Computed values

With r2SCAN, we obtain for Fe6GeSb3 (Cmcm) a mean atomic volume of 16.2 Å^3/atom.

With r2SCAN, we obtain for ZnMgSiO4 (Imma) a mean atomic volume of 9.5 Å^3/atom.